Computed values

bare Mo(110), surface Mo atom (bonded to 10 Mo, and to O of the adsorbate; 0.1 Å above the adsorbate-free surface's top heavy atom; one of 3 alike) beside reacted RuO4 (split into ORu (on Mo) and 3 × O (on Mo)), coverage 0.89 per nm² | PBEsol ΔSCF on r2SCAN+rVV10 geometries (remark: its lab check passed, but had no case like this; other products may be lower) | Mo 3d5/2 binding energy (referenced to the Fermi level, calibrated to one measured line) 227.98 eV | Mo 3d5/2 binding energy shift relative to the substrate peak 0.08 eV